Calculated properties

Within hybrid DFT (HSE06), B4O3N2 (P21/m) is found to have a theoretical lowest direct bandgap of 6.33 eV.
LuBiCl6 (R3) was studied in DFT-PBEsol, where its atomic volume equals 32.6 Å^3/atom.
Within DFT-PBEsol, Ta4O (C2/m) is found to have an atomic volume of 15.2 Å^3/atom.
Within r2SCAN+rVV10, CsKAs (P4/mbm) is found to have a ρ_calc of 3.18 g/cc, an energy above the convex hull of competing phases of 103 meV per atom, a crystal binding energy relative to isolated atoms of 2.02 eV atom⁻¹ and a Fermi-level density of states of 0.44 per eV per atom.
The (111) surface of Sm2RhAg (Fm-3m) was studied in DFT (r2SCAN), where its work function equals 3.03 eV.
Within DFT (r2SCAN), CsBa2SiO4F (I4/mcm) is found to have a magnetic moment of 0.00 Bohr magnetons per atom.
Ir3OsP3Te3Se2 (R3) was studied in hybrid DFT (HSE06), where its theoretical lowest direct bandgap equals 1.26 eV.
Within DFT (r2SCAN), ReRuB4 (P-6m2) is found to have a ΔH_f of -0.40 eV atom⁻¹.
4H-SnSe2 (P63mc) was studied in G0W0 with spin-orbit coupling, where its theoretical band gap E_g equals 1.23 eV. In the lab, SnSe2 (trigonal, P-3m1) shows a band gap of 0.97 eV.
Within DFT-PBEsol, YSc7O4 (R3m) is found to have a ΔH_f of -2.01 eV atom⁻¹.
InGaP2 (Pmn21) was studied in hybrid DFT (HSE06), where its theoretical band gap E_g equals 1.73 eV. In experiments on In0.5Ga0.5P (alloy), the band gap is 1.99 eV (13 K, direct).
Within r2SCAN with the gap of HSE06, with independent particles, Ag2BeGeTe4 (I-4) is found to have a film extinction coefficient at 248 nm of 2.04 and a film refractive index at 248 nm of 2.58.
Within r2SCAN+U, delafossite silver iron oxide (R-3m) is found to have a ρ_calc of 6.51 g/cc and an energy above the convex hull of competing phases of -30 meV per atom. As measured, it has a density of 6.39 g/cm³ (delafossite, single crystal, Berman balance in toluene).
Within hybrid DFT (HSE06), BaY2ReIrH12 (R3m) is found to have a theoretical lowest direct bandgap of 2.24 eV.
Within DFT (r2SCAN), Mg2Rh2B (Cmce) is found to have an electrical resistivity at 300 K of 7.1 μΩ-cm.
The (100) surface plane of Mg2Sn2As3P (C2) was studied in r2SCAN+rVV10, where its specific surface energy equals 0.87 J m⁻².